Simulation summary

Crystal & Space group & System & Functional & Result \\
\hline
trigonal S$_{2}$TeZn$_{3}$ & P3m1 & ε$_{biax}$ = -0.5% in the (0001) plane & Stillinger-Weber (force field) & energy relative to the unstrained cell 0.772 meV/atom; mean in-plane stress, positive in tension -1.090 GPa \\
monoclinic Cs$_{2}$MoO$_{2}$S$_{2}$ & C2/c & ε$_{biax}$ = -1.2% in the (001) plane & vdW-DF & energy relative to the unstrained cell 1.076 meV/atom; mean in-plane stress, positive in tension -0.493 GPa \\
stannite copper cadmium tin sulphide & - & uniaxial strain ∥ [100]: +2.4% & DFT-PBEsol & energy relative to the unstrained cell 1.582 meV/atom; uniaxial stress, positive in tension 1.050 GPa \\
rhombohedral ordered Ge$_{0.25}$Si$_{0.75}$ & R3m & ε$_{biax}$ = +1.6% in the (0001) plane & DFT-r2SCAN & energy relative to the unstrained cell 6.992 meV/atom; mean in-plane stress, positive in tension 3.355 GPa \\